Compound  Space group  System  Functional  Remark  Result  experiment
SrPb2BaHF7  Amm2  -  PBE  doubtful  hole effective mass (harmonic mean over directions) 4.478 m0  -
Pt3Se4Te2  P3m1  sheet, 2 layers  PBE+D3(BJ)  -  cleaving energy 0.84 J/m2  -
MgZn2S2Se  #156  neutral selenium-on-magnesium antisite, under +1.5% of biaxial strain in the (0001) plane (on the ordered crystal's own axes), 24-atom cell, from the pure elements  PBE  -  E_form 4.50 eV  -
CoFe  -  (110) slab, about 8 Å thick, with Ga for the outermost Fe  RPBE  -  average DOS within approximately ±0.2 eV of the Fermi level 0.541 states/eV per atom; near-EF spin polarization -16.88 %; largest atomic spin magnetic moment 2.735 μB  -
NiBr2  #166  isolated sheet, 4 layers  MACE-MPA-0+D3(BJ) (machine-learned potential)  -  cleaving energy 0.29 J/m2  -
WTe2  -  isolated sheet  HSE06  -  ionization potential 5.03 eV  -
WCuAl4  Cmme  (110) surface, 6.7 Å film  PBEsol  -  E_vac − EF 4.35 eV  -
Co6PdPtSi8  #146  -  r²SCAN+rVV10  doubtful: it includes the strain energy of another functional's geometry  formation energy from the elements -0.42 eV/atom  -
fluorite MgF2  -  -  PBE  -  mean clamped-ion dielectric constant 2.097; directionally averaged long-wavelength refractive index 1.448; Δn (ne − no) 0.000  MgF2 (P42/mnm): refractive index 1.38 (approximate), size of the birefringence 0.012 (single crystal, green light, optically positive); MgF2 (rutile, P42/mnm): electronic permittivity 1.9
Y3ScO6  #146  neutral oxygen-site vacancy (site 1 of 2), 30-atom cell  r2SCAN  -  theoretical max. energy gap near EF 3.038 eV; theoretical energy gap between occupied and unoccupied states 1.500 eV  -
Sb4Se3Te3  #12  -  PBE  -  formation energy from the elements -0.18 eV/atom  -
Hf2TiC3  I4/mmm  (110) surface, 11.3 Å film  r2SCAN  -  theoretical bandgap 0.00 eV  -